Calculated properties

A surface Si atom (bonded to 3 Si, and to Ru of the adsorbate; 4.4 Å below the adsorbate-free surface's top heavy atom) beside reacted RuO4 (split into ORu (on Si) and 3 × O (on Si)) on Si(100)-(2×1), with one NH2 and one H on each dimer, and every NH2 on the same side of the row (coverage 0.85 per nm²) was studied in r²SCAN on r²SCAN+rVV10 geometries (remark: other products may be lower), where its net Bader charge of the silicon atom in the ground state equals 0.07 e and its Bader atomic charge q(Si) in the core-hole final state, hole charge counted equals -1.18 e.
Within r²SCAN on r²SCAN+rVV10 geometries, a surface Si atom (bonded to H, Si and 4 Ti, and to Al of the adsorbate; 0.1 Å above the adsorbate-free surface's top heavy atom) beside reacted AlHMe2 (split into C2H6Al (on Si and Ti) and H (on Si and Ti)) on clean C54-TiSi2(001) (adsorbate coverage of 0.64 per nm²) (remark: the thin slab distorts; the surface is metastable, as it has a lower form; other products may be lower) is found to have a net Bader charge of the silicon atom in the ground state of -0.44 e and a Bader atomic charge q(Si) in the core-hole final state, hole charge counted of -0.99 e.
A Si atom (in C3H9Si; bonded to 3 C, and to O of the surface) of reacted SiHMe3 (split into C3H9Si (on O) and H (on La)) on bare (0001)-oriented slab of hexagonal La2O3 (adsorbate coverage of 0.83 per nm²) was studied in r²SCAN on r²SCAN+rVV10 geometries (remark: other products may be lower), where its net Bader charge of the silicon atom in the ground state equals 2.90 e.
Within r²SCAN on r²SCAN+rVV10 geometries, a surface Si atom (bonded to 3 N, and to C of the adsorbate; 0.5 Å above the adsorbate-free surface's top heavy atom; one of 2 alike) beside reacted InMe3 (split into CH3In (on N) and 2 × CH3 (on Si)) on pristine β-Si3N4(10-10) (adsorbate coverage of 0.76 per nm²) (remark: other products may be lower) is found to have a net Bader charge of the silicon atom in the ground state of 3.03 e, a Bader atomic charge q(Si) in the core-hole final state, hole charge counted of 2.77 e and a peak-to-peak variation of the initial-state silicon 2p3/2 shift among like atoms of 0.24 eV.
A surface Si atom (bonded to 3 C, and to Cl of the adsorbate; 0.1 Å below the adsorbate-free surface's top heavy atom) beside reacted SiMe3Cl (split into C2H6ClSi (on C and Si) and CH3 (on Si)) on bare 4H-SiC(11-20) (coverage 0.93 per nm²) was studied in r²SCAN on r²SCAN+rVV10 geometries (remark: other products may be lower), where its net Bader charge of the silicon atom in the ground state equals 2.75 e and its Bader atomic charge q(Si) in the core-hole final state, hole charge counted equals 1.94 e.
Si diffusing interstitially in Nb4N3 (I4/mmm) was studied in r²SCAN, where its Q_Bader(Si), lowest-energy state equals -0.80 e, its local magnetic moment on Si in the most stable configuration equals 0 μ_B, its relaxation volume in the lowest-energy state equals 13.3 Å3 and its minimum Si-Nb distance in the ground state equals 2.34 Å.
Within r²SCAN on r²SCAN+rVV10 geometries, a Si atom (in C4H11NSi; bonded to H and N, and to O and Ru of the surface) of reacted SiH3(NEt2) (split into C4H11NSi (on O and Ru) and 2 × H (on Ru)) on (2×2)-O_hcp/Ru(0001) at θ_O = 0.25 (adsorbate coverage of 0.99 per nm²) (remark: other products may be lower) is found to have a net Bader charge of the silicon atom in the ground state of 2.48 e, a Bader atomic charge q(Si) in the core-hole final state, hole charge counted of 1.87 e and a change in adsorbate Bader electron population from the ground state to the core-hole state (overestimates electron transfer) of 1.18.
A surface Si atom (bonded to Co, and to 2 Cl and P of the adsorbate; 1.1 Å above the adsorbate-free surface's top heavy atom) beside reacted PCl3 (split into P (on Co and Si), 2 × Cl (on Si) and Cl (on Co and Si)) on (111)-oriented CoSi2 with a bare surface ending in the atomic planes Si, Co, Si (adsorbate coverage of 0.91 per nm²) was studied in r²SCAN on r²SCAN+rVV10 geometries (remark: other products may be lower), where its net Bader charge of the silicon atom in the ground state equals 1.74 e and its Bader atomic charge q(Si) in the core-hole final state, hole charge counted equals 0.88 e.
A surface Si atom (bonded to 2 Si and Ge, and to Sn of the adsorbate; 0.1 Å below the adsorbate-free surface's top heavy atom) beside the adsorbed product of the step Si-H* + Sn(NMe2)4 → Si-Sn(NMe2)3* + HNMe2 on Si0.5Ge0.5(100)-(2×1) slab whose dimer atoms each carry one H (adsorbate coverage of 0.82 per nm²) was studied in r²SCAN on r²SCAN+rVV10 geometries (remark: one random arrangement of the alloy; the product may have lower forms), where its net Bader charge of the silicon atom in the ground state equals -0.04 e and its Bader atomic charge q(Si) in the core-hole final state, hole charge counted equals -1.08 e.
A Si atom (bonded to F and 3 C) of intact adsorbed SiMe3F on hydroxylated m-HfO2(-111) with terminal and bridging OH coverages of 2.3 and 2.3 nm⁻² (adsorbate coverage of 0.76 per nm²) was studied in r²SCAN on r²SCAN+rVV10 geometries (remark: at best metastable, as a reacted form is lower), where its net Bader charge of the silicon atom in the ground state equals 2.89 e, its Bader atomic charge q(Si) in the core-hole final state, hole charge counted equals 2.13 e and its change in adsorbate Bader electron population from the ground state to the core-hole state (overestimates electron transfer) equals 0.09.
Within r²SCAN on r²SCAN+rVV10 geometries, a Si atom (in C8H24GeO2SbSi2; bonded to 3 C and Sb; one of 2 alike) of the adsorbed product of the step O-Ge(OMe)3* + Sb(SiMe3)3 → O-Ge(OMe)2(Sb(SiMe3)2)* + SiMe3(OMe) (earlier: Ge(OMe)4 binds at O-H and loses OMe as MeOH) on (101) face of alpha-cristobalite SiO2 carrying 4.9 hydroxyls per square nanometre as single silanols (adsorbate coverage of 0.61 per nm²) (remark: the product may have lower forms) is found to have a net Bader charge of the silicon atom in the ground state of 2.29 e and a peak-to-peak variation of the initial-state silicon 2p3/2 shift among like atoms of 0.08 eV.
A surface Si atom (bonded to 4 Ni and Si, and to N of the adsorbate; 0.1 Å above the adsorbate-free surface's top heavy atom) beside intact adsorbed SiH2(NEt2)2 on bare (010) surface of NiSi (space group Pnma, b < a and b < c) (adsorbate coverage of 0.44 per nm²) was studied in r²SCAN on r²SCAN+rVV10 geometries (remark: the thin slab distorts; the surface is metastable, as it has a lower form), where its net Bader charge of the silicon atom in the ground state equals 0.80 e and its Bader atomic charge q(Si) in the core-hole final state, hole charge counted equals 0.04 e.
Within r²SCAN, cleavage through a sheet of Si on Mo sites in the (001) plane of MoSi2 (I4/mmm) (C11b structure, 2.44 Si per nm² or 1 per 4 primitive cells of the plane, neutral cell, cut between atomic planes 1.33 Å apart, with Si outermost on both sides, with Si on the relaxed surface after cleaving) is found to have a QTAIM atomic charge q(Si) of -0.17 e, a nearest-neighbour Si-Si distance of 2.438 Å and a signed perpendicular distance Δz of Si above the outermost atom of the host of -1.52 Å.
Within r²SCAN, Si migration by the vacancy mechanism in NiAl (Pm-3m) (starting from Si on Ni's site and a vacancy of Ni, whose lowest pair has Si moved to Al's site) is found to have a Q_Bader(Si), lowest-energy state of -0.21 e, a local magnetic moment on Si in the most stable configuration of 0 μ_B, a relaxation volume in the lowest-energy state of 1.6 Å3, a minimum Si-Ni distance in the ground state of 2.35 Å and a minimum Si-Al distance in the ground state of 2.64 Å.
Within r²SCAN on r²SCAN+rVV10 geometries, a Si atom (bonded to H and 3 Cl) of intact adsorbed SiHCl3 on bare anatase TiO2(101) (coverage 0.86 per nm²) (remark: at best metastable, as a reacted form is lower) is found to have a net Bader charge of the silicon atom in the ground state of 2.81 e, a Bader atomic charge q(Si) in the core-hole final state, hole charge counted of 2.16 e and a change in adsorbate Bader electron population from the ground state to the core-hole state (overestimates electron transfer) of 0.10.